| Compound | Case | Theory | Remark | C_Q(²H) [MHz] | EFG asymmetry parameter η |
|---|---|---|---|---|---|
| a-InGaZnO4 | H atom (of a hydroxyl; nearest O at 0.970 and 2.75 Å; its O has In at 2.18 Å (which has 5 O), In at 2.23 Å (6 O), In at 2.52 Å (6 O)) at interstitial H (charge +1; as a hydroxyl; nearest metals In at 2.6 Å, In at 2.6 Å, In at 2.8 Å, Ga at 3.3 Å and In at 3.3 Å) | r2SCAN | such values missed their lab check, which had only other elements; a learned potential made the glass | 0.292 | 0.06 |